Calculated properties

- carborundum (SiC) (F-43m, No. 216), F substituting for C at the Si core of the Lomer edge dislocation, Burgers vector 1/2⟨110⟩, line along ⟨110⟩, glide plane (001), core structure: 5/7 ring, one defect per 12.3 Å of line: r2SCAN (remark: an electronic state is unsure; the crystal between the cell's cores is strongly sheared) dNN(F), bulk, q = +2 1.79 Å, Löwdin partial charge of F in the bulk for the +2 charge state -0.43 e, Hirshfeld moment on the F atom in the bulk crystal (q = +2) 0.05 μ_B